At the HSE06 with spin–orbit coupling level, holes in Sn3As2S6 (P-3) shows a thermopower S with 1e+18 carriers/cm³ at 900 K of 296 uV/K, a thermopower S with 1e+19 carriers/cm³ at 900 K of 266 uV/K and a thermopower S with 1e+20 carriers/cm³ at 900 K of 108 uV/K.
According to r²SCAN with spin–orbit coupling, electrons in InP$_{3}$ (#166) (remark: The undoped crystal's own electrons and holes change the coefficient by 10 μV/K or more up to 10²⁰ per cm³ at 300 K, up to 10²⁰ at 600 K and up to 10²⁰ at 900 K, and the second set's often at heavier doping and lower temperature too. Those values, of which some even have their sign reversed, hang on the overlap, and on giving electrons and holes the same relaxation time. r2SCAN can close a real gap. HSE06 gives these bands no gap) has a thermopower S with 1e+18 carriers/cm³ at 900 K of 27 uV/K, a thermopower S with 1e+19 carriers/cm³ at 900 K of 26 uV/K, a thermopower S with 1e+20 carriers/cm³ at 900 K of 21 uV/K and a thermopower S with 1e+21 carriers/cm³ at 900 K of -29 uV/K.
At the r²SCAN with spin–orbit coupling level, electrons in Ga$_{4}$BaO$_{7}$ (#15) shows a thermopower S with 1e+18 carriers/cm³ at 900 K of -512 uV/K, a thermopower S with 1e+19 carriers/cm³ at 900 K of -316 uV/K and a thermopower S with 1e+20 carriers/cm³ at 900 K of -139 uV/K.
At the HSE06 with spin–orbit coupling level, electrons in NiMgF$_{6}$ (#148) (remark: The electrons are so heavy that they may hop rather than move in bands, which the calculation assumes) shows a thermopower S with 1e+18 carriers/cm³ at 900 K of -884 uV/K, a thermopower S with 1e+19 carriers/cm³ at 900 K of -686 uV/K, a thermopower S with 1e+20 carriers/cm³ at 900 K of -487 uV/K and a thermopower S with 1e+21 carriers/cm³ at 900 K of -288 uV/K.
According to HSE06 with spin–orbit coupling, electrons in SnZnLi$_{2}$ (#225) has a thermopower S with 1e+18 carriers/cm³ at 900 K of 5 uV/K, a thermopower S with 1e+19 carriers/cm³ at 900 K of 5 uV/K, a thermopower S with 1e+20 carriers/cm³ at 900 K of 5 uV/K and a thermopower S with 1e+21 carriers/cm³ at 900 K of 5 uV/K.
According to r²SCAN with spin–orbit coupling, electrons in AgTaS3 (Cmcm) (remark: The undoped crystal's own electrons and holes change the coefficient by 10 μV/K or more up to 10¹⁹ per cm³ at 300 K, up to 10²⁰ at 600 K and up to 10²⁰ at 900 K, and the second set's often at heavier doping and lower temperature too. Those values, of which some even have their sign reversed, hang on the gap, and on giving electrons and holes the same relaxation time. r2SCAN usually makes a gap too narrow. HSE06 gives these bands a gap of 0.41 eV) has a thermopower S with 1e+18 carriers/cm³ at 900 K of 25 uV/K, a thermopower S with 1e+19 carriers/cm³ at 900 K of 9 uV/K, a thermopower S with 1e+20 carriers/cm³ at 900 K of -105 uV/K and a thermopower S with 1e+21 carriers/cm³ at 900 K of -78 uV/K.
At the r²SCAN with spin–orbit coupling level, holes in SnZnP$_{2}$ (#115) (remark: The undoped crystal's own electrons and holes change the coefficient by 10 μV/K or more up to 10¹⁸ per cm³ at 900 K, and the second set's often at heavier doping and lower temperature too. Those values hang on the gap, and on giving electrons and holes the same relaxation time. r2SCAN usually makes a gap too narrow. HSE06 gives these bands a gap of 1.27 eV) shows a thermopower S with 1e+18 carriers/cm³ at 900 K of 488 uV/K, a thermopower S with 1e+19 carriers/cm³ at 900 K of 474 uV/K, a thermopower S with 1e+20 carriers/cm³ at 900 K of 284 uV/K and a thermopower S with 1e+21 carriers/cm³ at 900 K of 118 uV/K.
According to HSE06 with spin–orbit coupling, electrons in Ba$_{2}$P$_{2}$TeO$_{9}$ (#2) has a thermopower S with 1e+18 carriers/cm³ at 900 K of -689 uV/K, a thermopower S with 1e+19 carriers/cm³ at 900 K of -490 uV/K, a thermopower S with 1e+20 carriers/cm³ at 900 K of -291 uV/K and a thermopower S with 1e+21 carriers/cm³ at 900 K of -86 uV/K.
At the r²SCAN with spin–orbit coupling level, electrons in BeHg$_{2}$Te$_{3}$ (#36) (remark: The undoped crystal's own electrons and holes change the coefficient by 10 μV/K or more up to 10¹⁸ per cm³ at 900 K, and the second set's often at heavier doping and lower temperature too. Those values hang on the gap, and on giving electrons and holes the same relaxation time. r2SCAN usually makes a gap too narrow. HSE06 gives these bands a gap of 0.93 eV) shows a thermopower S with 1e+18 carriers/cm³ at 900 K of -352 uV/K, a thermopower S with 1e+19 carriers/cm³ at 900 K of -228 uV/K and a thermopower S with 1e+20 carriers/cm³ at 900 K of -146 uV/K.
At the HSE06 with spin–orbit coupling level, electrons in InLiSiO$_{4}$ (#62) shows a thermopower S with 1e+18 carriers/cm³ at 900 K of -524 uV/K, a thermopower S with 1e+19 carriers/cm³ at 900 K of -328 uV/K and a thermopower S with 1e+20 carriers/cm³ at 900 K of -148 uV/K.
At the r²SCAN with spin–orbit coupling level, electrons in thortveitite-type Y$_{2}$Si$_{2}$O$_{7}$ shows a thermopower S with 1e+18 carriers/cm³ at 900 K of -571 uV/K, a thermopower S with 1e+19 carriers/cm³ at 900 K of -374 uV/K, a thermopower S with 1e+20 carriers/cm³ at 900 K of -192 uV/K and a thermopower S with 1e+21 carriers/cm³ at 900 K of -81 uV/K.
According to r²SCAN with spin–orbit coupling, holes in YSbS3 (P21/m) (remark: The undoped crystal's own electrons and holes change the coefficient by 10 μV/K or more up to 10¹⁸ per cm³ at 900 K, and the second set's often at heavier doping and lower temperature too. Those values hang on the gap, and on giving electrons and holes the same relaxation time. r2SCAN usually makes a gap too narrow. HSE06 gives these bands a gap of 1.36 eV) has a thermopower S with 1e+18 carriers/cm³ at 900 K of 476 uV/K, a thermopower S with 1e+19 carriers/cm³ at 900 K of 465 uV/K, a thermopower S with 1e+20 carriers/cm³ at 900 K of 275 uV/K and a thermopower S with 1e+21 carriers/cm³ at 900 K of 104 uV/K.
At the HSE06 with spin–orbit coupling level, holes in AcOBr (#129) shows a thermopower S with 1e+18 carriers/cm³ at 900 K of 740 uV/K, a thermopower S with 1e+19 carriers/cm³ at 900 K of 543 uV/K, a thermopower S with 1e+20 carriers/cm³ at 900 K of 350 uV/K and a thermopower S with 1e+21 carriers/cm³ at 900 K of 181 uV/K.
According to HSE06 with spin–orbit coupling, electrons in Ba$_{3}$P$_{6}$O$_{6}$N$_{8}$ (#147) has a thermopower S with 1e+18 carriers/cm³ at 900 K of -745 uV/K, a thermopower S with 1e+19 carriers/cm³ at 900 K of -547 uV/K, a thermopower S with 1e+20 carriers/cm³ at 900 K of -349 uV/K and a thermopower S with 1e+21 carriers/cm³ at 900 K of -154 uV/K.
According to r²SCAN with spin–orbit coupling, holes in InAl3(BO3)4 (R32) (remark: The holes are so heavy that they may hop rather than move in bands, which the calculation assumes) has a thermopower S with 1e+18 carriers/cm³ at 900 K of 872 uV/K, a thermopower S with 1e+19 carriers/cm³ at 900 K of 673 uV/K, a thermopower S with 1e+20 carriers/cm³ at 900 K of 475 uV/K and a thermopower S with 1e+21 carriers/cm³ at 900 K of 276 uV/K.
At the HSE06 with spin–orbit coupling level, electrons in scheelite-type TcAgO$_{4}$ shows a thermopower S with 1e+18 carriers/cm³ at 900 K of -716 uV/K, a thermopower S with 1e+19 carriers/cm³ at 900 K of -518 uV/K, a thermopower S with 1e+20 carriers/cm³ at 900 K of -321 uV/K and a thermopower S with 1e+21 carriers/cm³ at 900 K of -133 uV/K.
According to HSE06 with spin–orbit coupling, holes in MoLuO$_{4}$Cl (#2) has a thermopower S with 1e+18 carriers/cm³ at 900 K of 768 uV/K, a thermopower S with 1e+19 carriers/cm³ at 900 K of 570 uV/K, a thermopower S with 1e+20 carriers/cm³ at 900 K of 370 uV/K and a thermopower S with 1e+21 carriers/cm³ at 900 K of 166 uV/K.
At the r²SCAN with spin–orbit coupling level, holes in Sn$_{4}$Sr$_{4}$O$_{11}$ (#6) (remark: The undoped crystal's own electrons and holes change the coefficient by 10 μV/K or more up to 10¹⁹ per cm³ at 600 K and up to 10²⁰ at 900 K, and the second set's often at heavier doping and lower temperature too. Those values, of which some even have their sign reversed, hang on the gap, and on giving electrons and holes the same relaxation time. r2SCAN usually makes a gap too narrow. HSE06 gives these bands a gap of 0.64 eV) shows a thermopower S with 1e+18 carriers/cm³ at 900 K of -133 uV/K, a thermopower S with 1e+19 carriers/cm³ at 900 K of -51 uV/K, a thermopower S with 1e+20 carriers/cm³ at 900 K of 235 uV/K and a thermopower S with 1e+21 carriers/cm³ at 900 K of 92 uV/K.
According to HSE06 with spin–orbit coupling, holes in IrSb$_{3}$ (#204) has a thermopower S with 1e+18 carriers/cm³ at 900 K of 341 uV/K, a thermopower S with 1e+19 carriers/cm³ at 900 K of 184 uV/K and a thermopower S with 1e+20 carriers/cm³ at 900 K of 80 uV/K.
At the r²SCAN with spin–orbit coupling level, electrons in MoSeS (P-3m1) (remark: The undoped crystal's own electrons and holes change the coefficient by 10 μV/K or more up to 10¹⁹ per cm³ at 900 K, and the second set's often at heavier doping and lower temperature too. Those values hang on the gap, and on giving electrons and holes the same relaxation time. r2SCAN usually makes a gap too narrow. HSE06 gives these bands a gap of 1.29 eV) shows a thermopower S with 1e+18 carriers/cm³ at 900 K of -305 uV/K, a thermopower S with 1e+19 carriers/cm³ at 900 K of -563 uV/K, a thermopower S with 1e+20 carriers/cm³ at 900 K of -389 uV/K and a thermopower S with 1e+21 carriers/cm³ at 900 K of -195 uV/K.
According to HSE06 with spin–orbit coupling, electrons in SnAg$_{2}$TeSe$_{2}$ (#36) has a thermopower S with 1e+18 carriers/cm³ at 900 K of -316 uV/K, a thermopower S with 1e+19 carriers/cm³ at 900 K of -174 uV/K and a thermopower S with 1e+20 carriers/cm³ at 900 K of -79 uV/K.
At the r²SCAN with spin–orbit coupling level, holes in PdK$_{4}$P$_{2}$S$_{8}$ (#2) shows a thermopower S with 1e+18 carriers/cm³ at 900 K of 789 uV/K, a thermopower S with 1e+19 carriers/cm³ at 900 K of 591 uV/K, a thermopower S with 1e+20 carriers/cm³ at 900 K of 392 uV/K and a thermopower S with 1e+21 carriers/cm³ at 900 K of 194 uV/K.
At the r²SCAN with spin–orbit coupling level, electrons in hexagonal InGaO3 (P63/mmc) shows a thermopower S with 1e+18 carriers/cm³ at 900 K of -447 uV/K, a thermopower S with 1e+19 carriers/cm³ at 900 K of -254 uV/K and a thermopower S with 1e+20 carriers/cm³ at 900 K of -99 uV/K.
At the r²SCAN with spin–orbit coupling level, holes in SiC (#186) shows a thermopower S with 1e+18 carriers/cm³ at 900 K of 741 uV/K.
According to r²SCAN with spin–orbit coupling, electrons in BiYCaSe$_{4}$ (#10) has a thermopower S with 1e+18 carriers/cm³ at 900 K of -615 uV/K, a thermopower S with 1e+19 carriers/cm³ at 900 K of -419 uV/K, a thermopower S with 1e+20 carriers/cm³ at 900 K of -224 uV/K and a thermopower S with 1e+21 carriers/cm³ at 900 K of -68 uV/K.
According to r²SCAN with spin–orbit coupling, holes in ordered AlSb$_{0.5}$P$_{0.5}$ (#115) (remark: The undoped crystal's own electrons and holes change the coefficient by 10 μV/K or more up to 10¹⁸ per cm³ at 900 K, and the second set's often at heavier doping and lower temperature too. Those values hang on the gap, and on giving electrons and holes the same relaxation time. r2SCAN usually makes a gap too narrow. HSE06 gives these bands a gap of 1.05 eV) has a thermopower S with 1e+18 carriers/cm³ at 900 K of 477 uV/K, a thermopower S with 1e+19 carriers/cm³ at 900 K of 439 uV/K, a thermopower S with 1e+20 carriers/cm³ at 900 K of 267 uV/K and a thermopower S with 1e+21 carriers/cm³ at 900 K of 139 uV/K.
According to r²SCAN with spin–orbit coupling, holes in anti-Ruddlesden-Popper Ba$_{4}$Sb$_{2}$O (#139) (remark: The undoped crystal's own electrons and holes change the coefficient by 10 μV/K or more up to 10¹⁸ per cm³ at 900 K, and the second set's often at heavier doping and lower temperature too. Those values hang on the gap, and on giving electrons and holes the same relaxation time. r2SCAN usually makes a gap too narrow. HSE06 gives these bands a gap of 0.95 eV) has a thermopower S with 1e+18 carriers/cm³ at 900 K of 381 uV/K, a thermopower S with 1e+19 carriers/cm³ at 900 K of 375 uV/K, a thermopower S with 1e+20 carriers/cm³ at 900 K of 198 uV/K and a thermopower S with 1e+21 carriers/cm³ at 900 K of 92 uV/K.
According to HSE06 with spin–orbit coupling, holes in Ga$_{4}$HgAs$_{4}$S (#160) has a thermopower S with 1e+18 carriers/cm³ at 900 K of 580 uV/K, a thermopower S with 1e+19 carriers/cm³ at 900 K of 389 uV/K, a thermopower S with 1e+20 carriers/cm³ at 900 K of 216 uV/K and a thermopower S with 1e+21 carriers/cm³ at 900 K of 101 uV/K.
At the r²SCAN with spin–orbit coupling level, electrons in AlLiK$_{2}$H$_{6}$ (#166) shows a thermopower S with 1e+18 carriers/cm³ at 900 K of -537 uV/K, a thermopower S with 1e+19 carriers/cm³ at 900 K of -340 uV/K and a thermopower S with 1e+20 carriers/cm³ at 900 K of -158 uV/K.
According to r²SCAN with spin–orbit coupling, electrons in CuP3O8 (C2/m) has a thermopower S with 1e+18 carriers/cm³ at 900 K of -594 uV/K, a thermopower S with 1e+19 carriers/cm³ at 900 K of -396 uV/K, a thermopower S with 1e+20 carriers/cm³ at 900 K of -210 uV/K and a thermopower S with 1e+21 carriers/cm³ at 900 K of -91 uV/K.
At the r²SCAN with spin–orbit coupling level, holes in GeSe$_{2}$ (#72) (remark: The undoped crystal's own electrons and holes change the coefficient by 10 μV/K or more up to 10¹⁸ per cm³ at 900 K, and the second set's often at heavier doping and lower temperature too. Those values hang on the gap, and on giving electrons and holes the same relaxation time. r2SCAN usually makes a gap too narrow. HSE06 gives these bands a gap of 1.71 eV) shows a thermopower S with 1e+18 carriers/cm³ at 900 K of 701 uV/K, a thermopower S with 1e+19 carriers/cm³ at 900 K of 567 uV/K, a thermopower S with 1e+20 carriers/cm³ at 900 K of 370 uV/K and a thermopower S with 1e+21 carriers/cm³ at 900 K of 182 uV/K.
At the r²SCAN with spin–orbit coupling level, electrons in TmKS$_{2}$ (#166) shows a thermopower S with 1e+18 carriers/cm³ at 900 K of -683 uV/K, a thermopower S with 1e+19 carriers/cm³ at 900 K of -485 uV/K, a thermopower S with 1e+20 carriers/cm³ at 900 K of -290 uV/K and a thermopower S with 1e+21 carriers/cm³ at 900 K of -120 uV/K.